Compound  Space group  Method  Density of electronic states at ε_F [per eV per atom]
MgTi4Ir5  P4/mmm  DFT (r2SCAN)  0.58
Ag3Mg2Y3  Immm  DFT (r2SCAN)  0.52
BaGe2LaRu2  P4mm  DFT (r2SCAN)  0.61
Au2Sb3  R-3m  r2SCAN+rVV10  0.50
Mo3NZn3  Fd-3m  DFT (r2SCAN)  0.54
Sc4MgPdCu2  R-3m  DFT (r2SCAN)  0.71
BaCuSn3  I4mm  DFT (r2SCAN)  0.25
Ca2NiSn2  Pmmn  DFT (r2SCAN)  0.47
HfZn2Zr9  P4/mmm  DFT (r2SCAN)  0.97
Cu3Sb4V2  P63/mmc  DFT (r2SCAN)  0.28
Ir3NiRu2  P21/m  DFT (r2SCAN)  0.87
Ba2Ca3Sn4  P21/c  DFT (r2SCAN)  0.89